First-principles data

tetragonal NbFeSn2 (I4mm)
functional: r2SCAN
states at the Fermi level per eV per atom of its element (Nb 4d): 1.10
states at the Fermi level per eV per atom of its element (Fe 3d): 0.43
states at the Fermi level per eV per atom of its element (Sn 5s): 0.087
states at the Fermi level per eV per atom of its element (Sn 5p): 0.18

monoclinic AgZn4Ga3 (C2/m)
functional: r2SCAN
states at the Fermi level per eV per atom of its element (Ag 4d): 0.063
states at the Fermi level per eV per atom of its element (Zn 3d): 0.009
states at the Fermi level per eV per atom of its element (Ga 4s): 0.090
states at the Fermi level per eV per atom of its element (Ga 4p): 0.33

monoclinic La6Bi3As2Se (C2/m)
functional: r²SCAN+rVV10
states at the Fermi level per eV per atom of its element (Se 4p): 0.033

hexagonal Hf6CuP2 (P-62m)
functional: r2SCAN
states at the Fermi level per eV per atom of its element (Hf 5d): 0.81
states at the Fermi level per eV per atom of its element (Cu 3d): 0.26
states at the Fermi level per eV per atom of its element (P 3p): 0.10

rhombohedral Au2BiAs (R-3m)
functional: r2SCAN
states at the Fermi level per eV per atom of its element (Au 5d): 0.12
states at the Fermi level per eV per atom of its element (Bi 6s): 0.016
states at the Fermi level per eV per atom of its element (Bi 6p): 0.52
states at the Fermi level per eV per atom of its element (As 4s): 0.025
states at the Fermi level per eV per atom of its element (As 4p): 0.65

orthorhombic MgNbB4 (Immm)
functional: r2SCAN
states at the Fermi level per eV per atom of its element (Nb 4d): 0.64
states at the Fermi level per eV per atom of its element (B 2p): 0.099

tetragonal Ca2MgAg2 (P4/mbm)
functional: r2SCAN
states at the Fermi level per eV per atom of its element (Ca 3d): 0.49
states at the Fermi level per eV per atom of its element (Ag 4d): 0.024

monoclinic Mg3Ir2Ga7 (C2/c)
functional: r2SCAN
states at the Fermi level per eV per atom of its element (Ir 5d): 0.46
states at the Fermi level per eV per atom of its element (Ga 4s): 0.061
states at the Fermi level per eV per atom of its element (Ga 4p): 0.33

monoclinic Ni7Pd3 (C2/m)
functional: r2SCAN
states at the Fermi level per eV per atom of its element (Ni 3d): 1.32
states at the Fermi level per eV per atom of its element (Pd 4d): 0.46

tetragonal CuAgZnAl (P4mm)
functional: r2SCAN
states at the Fermi level per eV per atom of its element (Cu 3d): 0.046
states at the Fermi level per eV per atom of its element (Ag 4d): 0.035
states at the Fermi level per eV per atom of its element (Zn 3d): 0.004
states at the Fermi level per eV per atom of its element (Al 3p): 0.24

PdPtB (Fdd2)
functional: r2SCAN
states at the Fermi level per eV per atom of its element (Pd 4d): 0.23
states at the Fermi level per eV per atom of its element (Pt 5d): 0.22
states at the Fermi level per eV per atom of its element (B 2p): 0.21

BaCrS3 (P63/mmc)
functional: r2SCAN
states at the Fermi level per eV per atom of its element (Ba 5d): 0.13
states at the Fermi level per eV per atom of its element (Cr 3d): 0.71
states at the Fermi level per eV per atom of its element (S 3p): 1.07